| Formula | Case | Functional | Remark | ²⁹Si isotropic hyperfine coupling constant [MHz] | Anisotropic part b of the silicon-29 hyperfine interaction (where A∥ = a + 2b) [MHz] |
|---|---|---|---|---|---|
| 4H-SiC | Al–Mg complex (AlSi–MgSi), 4H polytype, charge 0, spin 3/2, on the hexagonal site of Si and the quasi-cubic site of Si, about Cs symmetry, nucleus: Si with 4 C at 1.86 to 1.89 Å, 3.69 Å from the atom with the most spin, mean of 2 alike | r2SCAN on HSE06 geometries | the isotropic part lacks core polarization | 8.03 | -0.48 |